Simulation summary

Q: What does AMSET without the carriers' screening of phonons (r2SCAN's bands fitted to HSE06's, with spin-orbit coupling) give for ottemannite Sn2S3 (Pnma)?
A: The fraction of electron scattering due to polar phonons in the pure crystal at 600 K is 93 %, the AMSET n-type PF_best/PF_worst at 600 K and the optimal doping for the best axis is 2.5, the maximum n-type power factor along the best axis at 600 K (AMSET) is 21.6 μW/(cm K²), the electron conductivity σn at 600 K (10¹⁹ electrons/cm³, AMSET) is 19 S/cm and the AMSET carrier mobility at an n-type doping level of 10¹⁹ cm⁻³ and T = 600 K is 12 cm2/V·s.